DFT results

Q: What does r2SCAN give for SrCrN3 [Cmcm]?
A: The mean Bader charge (Sr) is 1.57 e, the mean Bader charge (Cr) is 1.56 e and the mean Bader charge (N) is -1.04 e.

Q: What does r²SCAN+rVV10 give for C18H16N4Pt [C2/c]?
A: The mean Bader charge (N) is -1.35 e, the mean Bader charge (H) is 0.08 e, the mean Bader charge (Pt) is 0.79 e and the mean Bader charge (C) is 0.19 e.

Task: estimate the r2SCAN result for Mg3In2Sn2 [C2/m].
Answer: mean Bader charge (Mg) 1.49 e, mean Bader charge (In) -0.62 e and mean Bader charge (Sn) -1.62 e

Q: What does r2SCAN give for Sr2YInS5 [Cmc21]?
A: The mean Bader charge (Sr) is 1.56 e, the mean Bader charge (Y) is 2.02 e, the mean Bader charge (In) is 1.34 e and the mean Bader charge (S) is -1.30 e.